Calculated properties

| Formula | Space group | System | Theory | Remark | Result |
|---|---|---|---|---|---|
| [PtI(H2O)3]⁺ in aqueous solution | - | square-planar geometry, singlet state | ωB97M-V/SMD//B3LYP-D4 with no outer waters | - | Pt–I Wiberg BO 0.68; lowest Wiberg index between platinum and an aqua ligand 0.24; highest Wiberg bond index (WBI) between Pt and a coordinated water molecule 0.37 |
| reaction Co(acac)3* → Co(acac)2* + acac* on Al/Co-terminated CoAl(110) | - | acac: acetylacetonate | harmonic transition-state theory on RPBE//rev-vdW-DF2 | the program warned about an electronic state; DFT didn't follow the whole path | common logarithm of the rate constant of the back reaction in s⁻¹ per site, at 300 °C and unit coverages 4.2 |
| zinc-blende InP | F-43m | In on P's site, net spin 2 μB at charge 0 and 1 μB at charge -1 | r²SCAN + one-dimensional multiphonon theory with HSE06 coupling | from an extrapolated curve; other routes probably dominate; such values missed their lab check badly, and real capture can be far faster | electron capture cross section by direct multiphonon emission at 300 K for the defect in charge state 0 5.3e-19 cm²; σp (direct multiphonon, 300 K, q = -1) 4.8e-19 cm² |
| Ga-Zn-O in the amorphous phase (Ga:Zn at. ratio 2:1) | - | O atom (bonded to 2 Ga and 2 Zn; to 2 Ga and 1 Zn without the defect; 3.61 Å from the defect) at interstitial H (charge -1; as H on metal; nearest metals Zn at 1.7 Å, Ga at 1.7 Å, Ga at 3.2 Å, Ga at 3.3 Å and Ga at 3.4 Å) | LAK on r²SCAN geometries | such values missed their lab check; a learned potential made the glass; usually not the lowest form at this charge; includes a lasting rearrangement of the glass | ¹⁷O QCC (C_Q) 3.72 MHz |
| amorphous 5:1:6 indium-gallium-zinc oxide | - | O atom (bonded to 2 In and 2 Zn; 3.83 Å from the defect) at interstitial H (charge +1; as a hydroxyl; nearest metals Ga at 2.4 Å, In at 2.6 Å, Zn at 2.9 Å, In at 3.1 Å and In at 3.2 Å) | r2SCAN | such values missed their lab check; a learned potential made the glass | ¹⁷O QCC (C_Q) 2.73 MHz; EFG asymmetry parameter η 0.49 |
| NbSi2 (niobium disilicide) | P6_222, #180 | cleavage along the (0001) plane, C40, Nb–Si/Nb–Si cleavage, interplanar distance 2.19 Å at the cut | r2SCAN | not checked against measurements; r2SCAN probably overstates the clean faces' magnetism | relaxed work of separation W_sep in the 1×1 surface cell (both surfaces combined) 4.79 J m-2; rigid decohesion energy (sum over both surfaces, no relaxation) 4.91 J m-2; theoretical cohesive strength for rigid-block separation 37.0 GPa; displacement jump at peak traction 0.54 Å; ideal work of separation per severed bond (no relaxation) 1.02 eV |
| GaN(0001), with OH on three in four of the top Ga atoms and H2O on the rest | - | Cl atom (bonded to Ga of the surface; accepting an H bond from O) of reacted SiMe3Cl (split into C3H10OSi (with OH from the slab, with no bond to the surface) and Cl (on Ga)), coverage 0.95 per nm² | r²SCAN on r²SCAN+rVV10 geometries | the slab has an unscreened polarization field; the surface is metastable, as it has a lower form; other products may be lower | ground-state q_Bader(Cl) -0.63 e; Bader charge of Cl with the core hole (hole charge included) 0.07 e; number of electrons gained by the adsorbate on core-hole formation from Bader analysis, which overestimates the charge transfer 0.27 |
| cubic diamond (carbon) | - | substitutional vanadium impurity, charge 0, spin 1/2, about D2d symmetry, nucleus: C with 3 C at 1.50 to 1.51 Å and 1 V at 1.81 Å, 1.81 Å from the atom with the most spin, mean of 4 alike | r²SCAN on HSE06 geometries | in a test radical the isotropic part was over 25% off the all-electron value | ¹³C Fermi contact term a -15.1 MHz; dipolar ¹³C hyperfine coupling constant T (A∥ = a_iso + 2T) -0.66 MHz |
| Si0.5Ge0.5(100)-(2×1), with one F on each dimer atom | - | etch step F2(g) → F (on a further Ge and a further Ge) + F (on the site's own Ge), with the surface's Ge-Ge and Ge-F parted, and Ge-F formed (the first reaction of F2 near the Ge-Ge back bond of (*Ge)(*Si)GeF2; once the site has reacted with 1 F2), at a site with one Ge that starts bonded to F at 1.72, F at 1.78, Si at 2.40 and Ge at 2.43 Å, 1.22 nm² cell | HSE06-D3(BJ)//r²SCAN+rVV10 | not checked against measurements; one random arrangement of the alloy | ΔE_ads prior to reaction (< 0 when bound) -0.05 eV; energy of reaction (infinitely separated reactants to product) -5.18 eV |
| Nb4N3 | I4/mmm, #139 | Si-on-Nb substitution, lowest-energy inequivalent site | r2SCAN | - | QTAIM atomic charge q(Si) 2.71 e; atomic magnetic moment of silicon 0 μB; relaxation volume -4.3 Å³; minimum Si-N distance 1.92 Å |
| amorphous 3:2:1 indium-gallium-zinc oxide | - | Zn atom (with a share of the trapped electrons; neighbours O at 1.96, 2.01 and 2.15 Å; nearest metal Ga at 2.70 Å; 2.2 Å from the defect) at interstitial H (charge -1; as a hydroxyl; nearest metals Zn at 2.2 Å, Zn at 2.4 Å, Zn at 2.5 Å, In at 3.0 Å and In at 3.1 Å) | r²SCAN ΔSCF | not checked against measurements; a learned potential made the glass; the structure isn't a minimum in HSE06; it may ionize in a larger cell; metals trap two of the electrons, and in HSE06 such forms are almost never as stable as charge +1; without the cell's charged background, about 0.2 eV higher per unit of positive charge | Zn 2p chemical shift in binding energy, referenced to the average of all Zn sites in the defect-free film 0.07 eV |
| alpha-quartz silica | P3_221, #154 | Hf-on-Si substitution paired with a Sn-on-Si substitution, charge -1, spin 1/2, about C1 symmetry, nucleus: Hf with 4 O at 1.87 to 1.94 Å, part of the defect, 3.49 Å from the atom with the most spin | DD-PBE0 on HSE06 geometries | a lower, rearranged state exists | spin density integrated over the atom's Voronoi cell 0.001 electrons |
| the aqueous cleavage of the B-O bond of B(OH)F-OSi(OH)3 (a cluster model of borosilicate glass) by two HF | - | 3 further explicit waters, etchant at 1 mol/L, its parts already together, associative path | LC-ωPBE-D3(BJ)/SMD//B3LYP-D4 | this method missed its lab check; the change with temperature is unreliable; rough, as its top isn't a saddle; a lower path may exist | per-bond log10 TST rate (rate in s⁻¹) for 1 M preassociated etchant at T = 80 °C 4.5 |
| 8-formula-unit BaTiO3 perovskite supercell with 1 Zn substituted for Ti and 2 La for Ba | - | zero-stress geometry with Cm symmetry, lowest-energy atomic arrangement found, axes chosen so that apc ≤ bpc ≤ cpc | PBEsol | the same calculation in PBEsol on the r2SCAN+rVV10 structure missed its lab check | aa component of the electronic dielectric tensor 6.11; high-frequency dielectric constant along b 5.88; clamped-ion dielectric constant in the c direction 5.88 |
| pristine Ru(0001) slab | - | band of the in-plane vibration of H bonded to three Ru (the lower in wavenumber of 2 such; 2 modes per cell) at the reacting site after the step SiH2* → SiH* + H* (earlier: SiH4 dissociates at its bond to H, then the fragment gives H to the face), 1.0 nm² per periodic cell | rev-vdW-DF2 | not checked against measurements; one H had left the Si atom beforehand, which the equation doesn't show; the product may have lower forms | IR intensity per cell from the dynamic dipole normal to the surface 0.0 km/mol |
| amorphous In-Ga-Zn oxide (In:Ga:Zn = 1:1:2) | - | In atom (with a share of the trapped electrons; neighbours O at 2.13, 2.18, 2.24 and 2.39 Å; nearest metal Ga at 2.73 Å; 1.68 Å from the defect) at an O vacancy (charge 0; the missing O was bonded to 2 In and 1 Ga; nearest metals Ga at 1.5 Å, In at 1.7 Å, In at 2.2 Å, Ga at 3.3 Å and Ga at 3.5 Å) | HSE06 on r²SCAN geometries | such values missed their lab check, which had only other elements; a learned potential made the glass | ¹¹⁵In quadrupolar coupling constant C_Q -248 MHz; EFG asymmetry parameter η 0.26 |
| InGaZnO4 (IGZO) | P2/m, #10 | Sn-on-Ga substitution paired with an In-site vacancy, cations ordered, In site, first shell of 6 O with mean distance 2.19 Å, m_tot = 1 μB at q = -1 and 0 μB at q = -2 | HSE06 | the same atoms are lower as another defect | offset ΔQ of the potential energy curve minima for charge states -1 and -2 2.92 amu^½ Å; largest shift in atomic position between the relaxed -1 and -2 charge states 0.18 Å |
| zinc-blende GaP | F-43m | O on P's site next to a vacancy of Ga, charge -2, atom: Ga with 1 O at 1.99 Å and 3 P at 2.38 to 2.40 Å, 2.0 Å from the defect | r²SCAN ΔSCF | such values missed their lab check, which had only other elements; one k-point can split like atoms by about 0.3 eV; it probably gave Ga-O's shift in GaAs the wrong sign | change in gallium 2p binding energy from its perfect-crystal value -0.05 eV |
| gas-phase protolysis Rh(hfac)(CO)2 + HN(CH3)2 → Rh(N(CH3)2)(CO)2 + Hhfac | - | Hhfac: hexafluoroacetylacetone (enol), hfac: hexafluoroacetylacetonate | ωB97X-D3(BJ) | - | molar reaction entropy ΔrS at T = 298 K and p = 1 bar 30.2 J/(mol K); zero-point vibrational energy contribution to the heat of reaction -3.1 kJ mol⁻¹ |
| ScAl | Pm-3m, #221 | Li diffusion via vacancies, occupying the Sc lattice site, associated with a missing Sc atom | PBEsol on r²SCAN geometries | not checked against measurements | solute–vacancy binding energy (positive = attractive) 0.02 eV |
| single W adatom on 3% biaxially tensile-strained Pt(111) | - | - | PBEsol | the adatom is metastable, as it's lower once it enters or rearranges the surface | exchange-reaction energy with a surface atom -1.746 eV |
| Ge(111), with one H on each top Ge atom | - | etch step (*Ge)SiH3 + H2O(g) → *GeH + SiH3(OH)(g) (H2O breaking the last Si-Ge back bond), 1.25 nm² cell | RPBE//r²SCAN+rVV10 | not checked against measurements | ΔE_ads prior to reaction (< 0 when bound) 0.16 eV; ΔE (separated reactants → separated products) -0.44 eV; energy of the adsorbed products relative to the separated reactants -0.30 eV; desorption energy E_des of the volatile product -0.14 eV |
| rutile germanium dioxide | P4_2/mnm, #136 | Al-on-Ge substitution paired with an Al-on-Ge substitution, charge 0, spin 1, about Cs symmetry, nucleus: Al with 6 O at 1.85 to 2.02 Å, part of the defect, 2.02 Å from the atom with the most spin | DD-PBE0 on HSE06 geometries | the isotropic part lacks core polarization | a_iso(²⁷Al) -6.82 MHz; ²⁷Al dipolar hyperfine coupling b (A∥ = a_iso + 2b) 0.52 MHz |
| alpha-alumina | - | F-on-O substitution paired with a Ga-on-Al substitution, charge 0, spin 1/2, about C1 symmetry, nucleus: Al with 6 O at 1.82 to 1.99 Å, 3.62 Å from the atom with the most spin | DD-PBE0 on HSE06 geometries | this charge is never the stable one; the isotropic part lacks core polarization | a_iso(²⁷Al) 11.3 MHz; ²⁷Al dipolar hyperfine coupling b (A∥ = a_iso + 2b) 0.77 MHz |
| N on O's site near the interface of amorphous SiO2 on amorphous InGaZnO4 | - | 6.5 Å into the amorphous InGaZnO4 from interface 1 | HSE06 | one site in one model; the glass itself may hold the carrier; includes a wider rearrangement of the stack; an unsure charge correction; this method missed its lab check | Fermi level above the amorphous InGaZnO4 VBM at which charge states +5 and +4 have equal formation energy 1.88 eV; Fermi level above the amorphous InGaZnO4 VBM at which charge states +4 and -1 have equal formation energy 2.29 eV |
| HCl-covered Cu2O(111) (2.4 HCl/nm², initially bare) | - | reaction HCl(g) → HCl(surface, split or whole), 1.24 nm² slab cell | HSE06//r²SCAN+rVV10 | not checked against measurements; a rebuilt layer, which a real surface needn't reach | mean energy of reaction for building up this coverage from zero -2.10 eV; mean differential reaction energy over the coverage step from 0.8 per nm² to this coverage -2.53 eV |
| Mo diffusion along the coincidence interface of Ru(0001) with β-Si3N4(0001) | - | 25:3 heterointerface supercell, azimuthal angle 30°, misfit strain of 2.6% and 2.6% accommodated in Si3N4 | RPBE | the same calculation in r2SCAN missed its lab check; an idealized interface | segregation energy from the Ru lattice interior, most stable bulk site as reference (negative = stable segregation) -0.47 eV |
| hydroxylated (0001) surface of hexagonal La2O3 with 10.0 OH groups per nm² | - | reaction O-AlMeCl* + H2O → O-AlCl(OH)* + CH4 (co-reactant's ligand exchange; following O-H* + AlMe2Cl → O-AlMeCl* + CH4; the grafted Al is bonded to one O and one OH of the surface), in-plane supercell area 1.20 nm² | r²SCAN+rVV10 | the saddle covers only a later part of the step | zero-point energy correction to the activation energy from the adsorbed state -0.10 eV; ZPE correction to the apparent activation barrier, measured from the separated reactants -0.02 eV |
| the reaction Ti(N(CH3)2)3(Cp)* → Ti(N(CH3)2)3* + (Cp)* on Si-terminated C54-TiSi2(111) precovered with 8.8 Cl per nm² | - | 1.82 nm² cell | rev-vdW-DF2 | this method missed its lab check on clean surfaces' barriers; the surface itself rearranges; counts from the reactant's rearranged layer; may include a further rebuilding of the surface; a lower path may have been missed | saddle-point energy with respect to the gaseous reactant 0.97 eV |
| interstitial H near the interface of pseudomorphic Al0.25Ga0.75As on GaAs(001) | - | 2.8 Å into the Al0.25Ga0.75As from interface 1, bonded to 1 As + 1 Ga at charge +1, bonded to 1 Al at charge -1 | r2SCAN | one site in one model; shallow levels aren't counted; its depth differs with its charge | stable charge state q at EF = EV (GaAs) 1 e; stable defect charge state at EF = EC of GaAs -1 e |
| wurtzite AlN | P63mc | Zn on Al's site next to a vacancy of N, charge +2 | r2SCAN | - | q_Bader(Al) averaged over 2 atoms 3.8 Å from the defect center 2.41 e; QTAIM charge of a single N atom 3.8 Å away from the defect centre -2.41 e; q_Bader(N) averaged over 2 atoms 4.1 Å from the defect center -2.41 e; QTAIM charge of a single N atom 5.3 Å away from the defect centre -2.45 e |
| rutile (titanium dioxide) | - | Ti-site vacancy, total magnetic moment 1 μB for q = -3 and 0 μB for q = -4 | DD-r²SCAN | one charge is never the lowest (negative U); depends on the cell's size; the host itself traps this carrier about as well | E(4-/3-) - E_VBM 0.38 eV; E_CBM - E(4-/3-) 3.09 eV |